crystal & system & method & remark & initial-state Al 2p BE shift vs. pristine bulk (one atom, 2.4 Å from defect center) [eV] & initial-state Al 2p BE shift vs. pristine bulk (one atom, 2.7 Å from defect center) [eV] & Al 2p ΔBE (initial state, defective minus perfect crystal, 3-atom average at 3.4 Å from the defect center) [eV] & initial-state Al 2p BE shift vs. pristine bulk (one atom, 3.5 Å from defect center) [eV] & initial-state Al 2p BE shift vs. pristine bulk (one atom, 4.1 Å from defect center) [eV] & initial-state Al 2p BE shift vs. pristine bulk (one atom, 5.2 Å from defect center) [eV] \\
\hline
aluminium nitride (AlN) & nearest-neighbor Hf$_\text{Al}$–Si$_\text{Al}$ pair, charge state 0 & DFT-r2SCAN & such values missed their lab check, which had only other elements & -0.02 & 0.27 & 0.09 & -0.02 & -0.15 & 0.22 \\